formula; space group; system; method; remark; result
gaseous SnH(NH2)3; -; name: triamidohydridotin; binary-encounter-Bethe (BEB) theory on Hartree-Fock orbitals with an ωB97M-V threshold; not checked against measurements; "total electron-impact ionization cross section at 10 eV 0.114 Å²; total electron-impact ionization cross section at 12 eV 0.576 Å²; total electron-impact ionization cross section at 15 eV 1.83 Å²; total electron-impact ionization cross section at 20 eV 4.31 Å²; total electron-impact ionization cross section at 30 eV 7.98 Å²; total electron-impact ionization cross section at 50 eV 11.0 Å²"
the gas-phase dissociative ionization e⁻ + SiF2(NMe2) → SiF2 + NMe2⁺ + 2 e⁻; -; -; r2SCAN-D4//ωB97X-D3(BJ); "not checked against measurements; a ground state's spin is unsure; the ion is taken intact, though it has a lower isomer"; Eth (thermochemical, 0 K) 10.78 eV
amorphous SiO2 with 4.1 F per nm²; -; "Cl atom (in Cl3MoO; bonded to Mo; one of 3 alike) of reacted MoOCl4 (split into Cl3MoO (on O) and Cl (on Si)), coverage 0.69 per nm²"; HSE06 ΔSCF on r2SCAN+rVV10 geometries; "its lab check passed, but had no case like this; one small patch, and a learned potential made the glass; the surface is metastable, as it has a lower form; other products may be lower"; Cl 2p3/2 binding energy (referenced to the vacuum level of the adsorbate-free surface, calibrated to one measured line) 205.30 eV
bare TiSi2 (001) substrate (C54 phase); -; "C atom (bonded to 3 H and Si; one of 3 alike) of intact adsorbed SiHMe3, surface concentration Γ = 0.64 nm⁻²"; PBEsol ΔSCF on r2SCAN+rVV10 geometries; "not checked against measurements; the thin slab distorts; the surface is metastable, as it has a lower form; at best metastable, as a reacted form is lower; the hole is probably overscreened in this small cell"; core-level C 1s binding-energy shift (relative to C bonded to 3 H and Si in gaseous SiHMe3, after adding the adsorbate-free surface's work function) -1.17 eV
orthorhombic hafnia; Pca21; In hopping between interstitial positions, path: the lowest for long-range travel along one line, charge +1; r2SCAN meta-GGA; "a rival form or path lies close; not checked against measurements"; "ΔVm (> 0 if the migration barrier rises under compression) 5.0 Å3; rate of change of the diffusion barrier with equibiaxial tensile strain in the (001) plane -224 meV/%; strain sensitivity of the diffusion (migration) barrier, ∂Em/∂ε, uniaxial stress along [100], tension positive -172 meV/%"
a-InGaZnO4 model prepared by cooling at 270 K/ps; -; "O atom (bonded to 2 In, 1 Ga and 1 Zn; 3.43 Å from the defect) at an O vacancy (charge +2; the missing O was bonded to 3 In and 1 Ga; nearest metals In at 2.0 Å, In at 2.2 Å, Ga at 2.8 Å, In at 2.8 Å and In at 3.5 Å)"; r2SCAN meta-GGA; "such values missed their lab check; a learned potential made the glass; the structure isn't a minimum in HSE06; includes a lasting rearrangement of the glass"; "¹⁷O QCC (C_Q) 4.01 MHz; ηQ 0.80"
bare Cu(111); -; "reaction HfCp(NMe2)3 → C11H22HfN3* + H* (by C-H scission; HfCp(NMe2)3 = (cyclopentadienyl)tris(dimethylamido)hafnium) at a full inhibitor layer of HCOOH (bound by HCOOH → CHO2* + ½ H2; 6.7 per nm²), 1.48 nm² cell"; optB88-vdW//r2SCAN+rVV10; "not checked against measurements; an unconfirmed saddle; the inhibitors move aside, over an unknown barrier"; "TS energy relative to separated reactants -0.44 eV; activation energy Ea referenced to the adsorbed state 0.71 eV; ETS(inhibited) − ETS(uninhibited), each at its best site 0.10 eV"
amorphous Si2N2O with 1.7 × 10¹⁴ NH2/cm², 3.4 × 10¹⁴ OH/cm² and 3.4 × 10¹⁴ NH/cm²; -; etch step (*NH)2(*O)Si(OH) + HF(g) → (*NH)(*O)SiF(OH) + *NH2 (HF breaking the Si-N back bond, with a neighbouring group of the surface as the proton's relay), at the Si atom initially bonded to two O (1.62, 1.66 Å) and two N (1.70, 1.73 Å), 1.70 Å bond cleaved, 1.18 nm² surface cell; rev-vdW-DF2//r2SCAN+rVV10; "r2SCAN+rVV10 missed its lab check on barriers; a higher saddle may lie on the way; its edge-sharing tetrahedra may be unusually reactive; one patch of a glass that a learned potential made; one site of one small amorphous model; the surface is metastable, as it has a lower form"; "forward barrier from the adsorbed state 1.38 eV; barrier height relative to the separated reactants 0.57 eV; activation energy Ea of the reverse reaction from an intermediate 0.60 eV; overall reaction barrier, taken as the greatest climb from any state to one after it 1.43 eV"
the gas-phase dissociation YH2(NH2)⁺ (rearranged) → YH(NH2)⁺ + H; -; -; ωB97M-V//ωB97X-D3(BJ); not checked against measurements; dissociation energy at 0 K 1.92 eV
Ag adatom on free-standing graphene with a divacancy having 4 edge C atoms substituted by N; -; adsorbed state, relaxed; r2SCAN+rVV10; the spin state depends on the k-mesh; "Hirshfeld magnetic moment of Ag 0.04 μB; total spin magnetic moment 0.98 μB"
reactant-side complex (gas-phase ligand exchange, Al(C2H5)3 + SiH2Cl2 → Al(C2H5)2Cl + SiH2ClCH2CH3); -; singlet spin state; ωB97X-D3(BJ); -; "Al-C internuclear distance for the bond broken in going from reactants to products 1.97 Å; MBO of the Al–C bond that breaks in the reaction 1.00; Si-Cl internuclear distance for the bond broken in going from reactants to products 2.07 Å; MBO of the Si–Cl bond that breaks in the reaction 1.03; aluminum–chlorine distance for the bond that the reaction forms 2.65 Å; aluminum-chlorine bond order from Mayer analysis for the bond that the reaction forms 0.24"
gas-phase dissociative ionization e⁻ + AuMe(CNMe) → AuMe⁺ + CNMe + 2 e⁻; -; CNMe: methyl isocyanide; B2GP-PLYP-D3(BJ)//ωB97X-D3(BJ); not checked against measurements; Eth (thermochemical, 0 K) 11.36 eV
fluorinated MgO(111), with 13.1 bridging F per nm²; -; "surface Mg atom (bonded to 3 F and 2 O, and to O of the adsorbate; 0.6 Å below the adsorbate-free surface's top heavy atom; one of 3 alike) beside adsorbed atomic O, surface concentration Γ = 1.09 nm⁻²"; HSE06 ΔSCF on r2SCAN+rVV10 geometries; "its lab check passed, but had no case like this; a bond of the surface opens"; ΔBE(Mg 2p3/2) vs. the substrate peak 1.07 eV
bare Si(100) p(2×2) surface with tilted dimers; -; "F atom (bonded to Ta; F-Ta 1.83 Å) of intact adsorbed TaF5, surface concentration Γ = 0.85 nm⁻²"; r2SCAN ΔSCF on r2SCAN+rVV10 geometries; "its lab check passed, but had no case like this; partly dissociated, with a bond stretched by over 18%; less sure, as electrons probably drifted into a level that the hole pulls down"; F 1s binding energy (referenced to the vacuum level of the adsorbate-free surface, calibrated to one measured line) 691.50 eV
amorphous mixed oxide of indium, gallium and zinc in the atomic proportions 3:1:2; -; "O atom (bonded to 1 In and 2 Ga; 2.91 Å from the defect) at an O vacancy (charge +2; the missing O was bonded to 1 In, 1 Ga and 2 Zn; nearest metals Zn at 2.3 Å, In at 2.7 Å, Zn at 2.7 Å, Ga at 2.9 Å and Ga at 3.3 Å)"; r2SCAN meta-GGA; "not checked against measurements; a learned potential made the glass; without the cell's charged background, about 0.2 eV higher per unit of positive charge; with the core hole its sign may differ"; "O 1s binding energy shift in the initial-state approximation, relative to the O mean in the pristine film 0.26 eV; initial-state O 1s core-level shift (CLS) from the same atom's binding energy in the pristine structure 0.16 eV"
hexagonal gallium(III) nitride; -; interstitial H complexed with a N vacancy defect, net spin moment: 0 μB for charge +2, 1 μB for charge +1; HISS; "one charge is never the lowest (negative U); such values missed their lab check"; lattice relaxation energy in charge state +2, starting from the relaxed structure of charge state +1 1.39 eV